Within r²SCAN, TaAl$_{5}$ intermetallic (Amm2) is found to have a volumetric mass density of 5.437 g/cm3, an average nearest-neighbor distance of 2.796 Å, a lattice constant a of 4.692 Å, a b-axis lattice constant of 2.823 Å, a cell parameter along the c axis of 14.57 Å and a ⟨d$_{NN}$⟩ (Ta site, 12-fold coordination) of 2.832 Å. AgCuIn$_{2}$Se$_{2}$S$_{2}$ (P1) was studied in r²SCAN, where its ΔH$_{f}$ equals -0.6 eV/atom. Within r2SCAN-L, strontium gallium oxide (SrGa$_{4}$O$_{7}$) (C2/c) is found to have a theoretical band gap of 2.8 eV. Within mBJ, cesium silver rhodium fluoride (Cs$_{2}$AgRhF$_{6}$) (Fm$\bar{3}$m) is found to have a reciprocal of the direction-averaged inverse hole effective mass of 1.984 m0. Ga$_{2}$AlBN$_{4}$ (P$\bar{4}$2m) (-0.75% isotropic strain within the (001) plane) was studied in MS2, where its volume equals 10 Å³ per atom. ordered PbS$_{0.5}$Se$_{0.25}$Te$_{0.25}$ (Cm) was studied in HSE12s+SOC, where its theoretical lowest direct bandgap equals 0.205 eV. Within GGA-PBEsol, NaO$_{2}$F$_{2}$ (C2/m) is found to have an average DOS within approximately ±0.2 eV of the Fermi level of 0.431 states/eV per atom. Within r²SCAN, NbCo2Cu (Fm-3m) (+1.5% biaxial strain in the (001) plane, other dimensions held) (remark: without LO-TO splitting) is found to have an ω$_{max}$(Γ) of 237 cm-1. Within r²SCAN, calcium nitride (Ca$_{3}$N$_{2}$) (P$\bar{3}$m1) is found to have a lowest optical-branch frequency at the BZ center (negative for an imaginary mode) of 125.3 cm-1. CsNaOsO4 (I-4) (-1% biaxial strain in the (100) plane) was studied in r²SCAN, where its ε(0) equals 4. Within PET-OMat-S (machine-learned potential), VZn$_{5}$ intermetallic (Cmmm) is found to have a ΔH$_{f}$ of 0.0 eV/atom. Within WC, potassium strontium mercury phosphide (KSrHgP) (F$\bar{4}$3m) is found to have an electron effective mass m* of 0.19 m0. Al$_{2}$NP (P3m1) (+1% equibiaxial strain in (0001), other strain components zero) was studied in BLYP, where its strain-induced change in total energy equals 2.284 meV atom⁻¹ and its mean biaxial stress (tension positive) equals 2.231 GPa. Within GGA-PBEsol, CdZnSi2As4 (I-4) is found to have a theoretical band gap of 0.8 eV. vanadium selenide (VSe$_{2}$) (P6$_{3}$mc) was studied in HSE06+D3(BJ), where its magnetic moment equals 0.3 μB per atom. Within AM05, BaCdOPo (P6$_{3}$mc) (remark: doubtful) is found to have a zero-frequency electronic refractive index (directional average) of 3.043.